Calculated properties

Co3Cu2AgIn2 (R3m) by hybrid DFT (HSE06) => calculated electronic band gap 0.0 eV
C6H15Cl3CuN2O (Pna21), at 0.5 GPa by B1WC => calculated electronic band gap 2.7 eV
SrRu2GeAs (Cm) by DFT (r2SCAN) => heat of formation -0.7 eV per atom
Cd6TeS5 (P31m) by DFT (r2SCAN) (remark: without LO-TO splitting) => highest Γ-point phonon frequency 289 1/cm
NbSe2Cl2, sheet, +2% uniaxial strain in its plane, at right angles to a shortest lattice vector by PET-MAD-S 1.6 (machine-learned potential) => E_strain 2.441 meV per atom, 2D uniaxial stress σ (positive in tension) 1.058 N/m
ZnO (P3m1), +3.6% biaxial strain in the (0001) plane by DFT (r2SCAN) => strong-absorption edge at α = 10 × 10⁴ cm⁻¹ 2.942 eV, reflectance R at λ = 589 nm 12.79 %, optical constant n at 589 nm 2.056, absorption index k at 589 nm 0.303, optical constant n at 193 nm 2.013, absorption index k at 193 nm 0.486 [measured: unstrained ZnO (zincite, P63mc): refractive index 2.013 (at 589 nm)]
Ti5WMn4 (P4/mmm) by hybrid DFT (HSE06) => mean density of states in a window of roughly ±0.2 eV centred on E_F 0.654 states/eV per atom
CaInBr3 (R3m) by PET-OMAD-S (machine-learned potential) => C44 11.87 GPa, ν (Hill average) 0.308, isotropic aggregate V_P 2.752 km s⁻¹, v_t (polycrystal) 1.448 km s⁻¹, θ_D from the mean sound velocity 145.7 K
Li2NiBr5 (Cm) by hybrid DFT (HSE06) => magnetic moment 0.0 μB/atom
YbCd2P2 (P-3m1) by DFT (LDA) (remark: doubtful: it includes the strain energy of another functional's geometry) => heat of formation -0.7 eV per atom
Au2Cu2O3 (I4_1/amd) by DFT (PBEsol) => degree of spin polarisation around E_F 4.10 %
SiHBr3 (P6_3), at 2 GPa by rVV10 => atomic volume 25 A^3/atom
ordered Hf2Fe2CuRhAl0.5In1.5 (Fmm2), -0.5% biaxial strain in the (001) plane by CHGNet 0.3.0 (machine-learned potential) => atomic volume 16 A^3/atom
KNiRhCl6 (P-31m) by r²SCAN+rVV10 => atomic volume 25 A^3/atom
Ag3Au3O4 (R-3m) by DFT (PBEsol) => mean density of states in a window of roughly ±0.2 eV centred on E_F 0.697 states/eV per atom
Ag2ZnGeSe4 (I-42m) by DFT (PBEsol) => heat of formation -0.3 eV per atom